* KCdP (P4/nmm): hybrid DFT (HSE06) calculated E$_{gap}$ 1.3 eV
* NaSi2N3 (Cmc21): DD-RSH-CAM calculated E$_{gap}$ 6.8 eV
* Mg31Ru32AsP32 (Cm): DFT (r2SCAN) calculated E$_{gap}$ 0.0 eV
* BiSe$_2$ (C2/m): hybrid DFT (HSE06) calculated E$_{gap}$ 1.2 eV
* SrCdGeS$_4$ (Ama2): hybrid DFT (HSE06) calculated E$_{gap}$ 3.4 eV; vs observed: band gap 2.6 eV (orthorhombic)
* Th$_2$Si$_3$ (P6/mmm): DFT (r2SCAN) calculated E$_{gap}$ 0.0 eV
* MgBe7Sn8As16 (I-4): r²SCANh calculated E$_{gap}$ 1.5 eV
* Ir$_8$As$_{23}$P (Pm): hybrid DFT (HSE06) calculated E$_{gap}$ 0.8 eV